Simulation summary

amorphous In-Zn-O with In:Zn = 5:1, In atom (bonded to 6 O; 2.95 Å from the defect) at interstitial H (charge +1; as a hydroxyl; nearest metals In at 2.5 Å, In at 2.6 Å, In at 2.7 Å, In at 2.8 Å and Zn at 2.9 Å); DFT-r2SCAN (remark: not checked against measurements; a learned potential made the glass; without the cell's charged background, about 0.2 eV higher per unit of positive charge; with the core hole its sign may differ); initial-state In 1s binding-energy shift (relative to its element's mean in the defect-free film): -0.10 eV; initial-state In 1s binding-energy shift (relative to the same atom without the defect): 0.23 eV